Calculated properties

| formula | space group | system | method | remark | result |
|---|---|---|---|---|---|
| Hf2Ru intermetallic | P-3m1, No. 164 | - | DFT (r2SCAN) | - | density of states within about 0.2 eV of the Fermi level 1.183 states/eV per atom |
| lithium ruthenium bromide (LiRuBr6) | R-3, No. 148 | - | MS2 | not the ground state | density of states within about 0.2 eV of the Fermi level 0.232 states/eV per atom; spin polarisation near the Fermi level -54.36 %; largest spin moment on one atom 1.641 μB |
| Ti3Os | Immm | - | AM05 | - | density of states within about 0.2 eV of the Fermi level 1.119 states/eV per atom; mean Fermi velocity 2.625 10⁵ m/s |
| NiAuIn intermetallic | Imma, No. 74 | +3% uniaxial deformation along [010], cell otherwise fixed | WC | - | density of states within about 0.2 eV of the Fermi level 0.431 states/eV per atom |
| As1 Cd1 N1 U1 | R-3m, No. 166 | - | PBEsol+SOC | doubtful | density of states within about 0.2 eV of the Fermi level 1.161 states/eV per atom; largest spin moment on one atom 0.666 μB; largest orbital moment on one atom, in size 0.994 μB |
| La2CuGa | Pmm2 | - | DFT (PBEsol) | - | density of states within about 0.2 eV of the Fermi level 0.728 states/eV per atom; mean Fermi velocity 2.986 10⁵ m/s; shear modulus (Hill average) 26.42 GPa; Young's modulus (Hill average) 68.11 GPa; Drude plasma energy (mean over directions) 3.271 eV; resistivity times mean free path, ρλ (mean over directions) 18.36 10⁻¹⁶ Ω m² |
| barium zirconium selenide (BaZrSe3) | Cmmm, No. 65 | at the lattice parameters of BaZrS3 | DFT (PBEsol) | - | density of states within about 0.2 eV of the Fermi level 0.081 states/eV per atom |
| gamma''-NbNi3 | I4/mmm | +1% uniaxial strain along [110] | DFT (PBEsol) | - | density of states within about 0.2 eV of the Fermi level 0.421 states/eV per atom; mean Fermi velocity 4.002 10⁵ m/s; energy relative to the unstrained cell 1.040 meV/atom; uniaxial stress, positive in tension 2.704 GPa |
| Hf2MoRu intermetallic | P4/mmm, No. 123 | - | PBEsol+SOC | - | density of states within about 0.2 eV of the Fermi level 0.846 states/eV per atom |
| Mn3Rh intermetallic | Pm-3m, No. 221 | - | optB88-vdW | - | density of states within about 0.2 eV of the Fermi level 1.574 states/eV per atom; mean Fermi velocity 3.052 10⁵ m/s |
| TaRh2 intermetallic | Cmmm, No. 65 | under biaxial strain of +1.6% in the (001) plane, other dimensions fixed | DFT (PBEsol) | - | density of states within about 0.2 eV of the Fermi level 0.487 states/eV per atom; energy relative to the unstrained cell 13.58 meV/atom; mean in-plane stress, positive in tension 8.960 GPa |
| MgZrCo | Cmcm | at 3 GPa | r²SCAN+rVV10 | - | density of states within about 0.2 eV of the Fermi level 0.624 states/eV per atom |
| Ge2 Ni6 Si1 | P-62m, No. 189 | under biaxial strain of +2% in the (0001) plane | DFT (r2SCAN) | - | density of states within about 0.2 eV of the Fermi level 0.361 states/eV per atom |
| Ti4PtAg intermetallic | P4/mmm, No. 123 | - | DFT (PBEsol) | - | density of states within about 0.2 eV of the Fermi level 0.589 states/eV per atom |
| tantalum nickel boride (TaNi2B2) | I4/mmm, No. 139 | - | DFT-LDA | - | density of states within about 0.2 eV of the Fermi level 0.566 states/eV per atom |
| MoAl3 intermetallic | P63/mmc, No. 194 | - | vdW-DF3-opt2 | - | density of states within about 0.2 eV of the Fermi level 0.734 states/eV per atom |
| Ti2RuAl | Immm | - | DFT (PBEsol) | - | density of states within about 0.2 eV of the Fermi level 0.964 states/eV per atom; mean Fermi velocity 2.739 10⁵ m/s; shear modulus (Hill average) 73.80 GPa; Young's modulus (Hill average) 191.6 GPa; Drude plasma energy (mean over directions) 4.135 eV; resistivity times mean free path, ρλ (mean over directions) 10.06 10⁻¹⁶ Ω m² |
| In3GaP2Sb2 | R3m | +3.6% biaxial strain in the (0001) plane, other dimensions held | DFT (r2SCAN) | - | density of states within about 0.2 eV of the Fermi level 0.030 states/eV per atom; energy relative to the unstrained cell 28.73 meV/atom; mean in-plane stress, positive in tension 4.082 GPa |
| RhSn | P63/mmc | - | SCAN | - | density of states within about 0.2 eV of the Fermi level 0.358 states/eV per atom |
| Y2Ir2Cu intermetallic | Immm, No. 71 | uniaxial [010] strain of -1.5% | HLE17 | - | density of states within about 0.2 eV of the Fermi level 0.507 states/eV per atom |
| Mo2RhCo | Pmmm | +1.2% uniaxial strain along [001] | rev-vdW-DF2 | - | density of states within about 0.2 eV of the Fermi level 0.664 states/eV per atom; mean Fermi velocity 4.554 10⁵ m/s |
| Mg3TiAg4 intermetallic | P4/mmm, No. 123 | at the lattice parameters of Mg3ScAg4 | DFT-LDA | - | density of states within about 0.2 eV of the Fermi level 0.619 states/eV per atom |
| Cd4LaY intermetallic | F-43m, No. 216 | - | DFT-LDA | - | density of states within about 0.2 eV of the Fermi level 0.845 states/eV per atom |
| LaIrRh | Imma | - | DFT (r2SCAN) | - | density of states within about 0.2 eV of the Fermi level 0.496 states/eV per atom; Drude plasma energy (mean over directions) 3.131 eV; resistivity times mean free path, ρλ (mean over directions) 22.08 10⁻¹⁶ Ω m² |